Computed values

At the LAK level, WGeSi2O8 (C2/m) (uniaxially strained by +0.5% along [010]) shows a calculated band-gap energy of 0.25 eV. At the RPBE level, Cd5ZnSSe5 (Pm) (uniaxially strained by +3.6% along [010]) shows a calculated band-gap energy of 0.66 eV.